First-principles data

| compound | system | method | Li–N nearest-neighbour bond length for charge +2 [Å] | off-centre displacement of the Li atom at charge +2 [Å] |
|---|---|---|---|---|
| w-indium nitride | point defect Li_In | DD-RSH-CAM | 1.90 | 1.00 |